Simulation summary

compound & space group & case & theory & density of states within about 0.2 eV of the Fermi level [states/eV per atom] \\
\hline
TaNbCN & R3m & (11-20) surface, 9.4 Å film & PBEsol & 0.451 \\
ThCr2Si2-type BaRh$_{2}$As$_{2}$ & - & (101) surface, d$_{slab}$ = 3.8 Å & LDA & 1.145 \\
Cu3Au-type Pt$_{3}$Zn & - & (111) surface, d$_{slab}$ = 6.7 Å & PBE & 0.972 \\
ThGaSi & I-4m2 & - & r2SCAN & 0.648 \\